- CaTiO3-based perovskite alloy with 4 Bi on the Ca sublattice and 4 Sc on the Ti sublattice per 8 formula units, one quasirandom cell, free-standing (stress-free), SG Cc (No. 9): r²SCAN+rVV10 (remark: not checked against measurements) mean bond length of Ca 2.439 Å, shortest bond of Ca 2.307 Å, effective coordination number of Ca 6.2, largest displacement of Ca from its ideal site 0.40 Å, mean bond length of Bi 2.368 Å, shortest bond of Bi 2.253 Å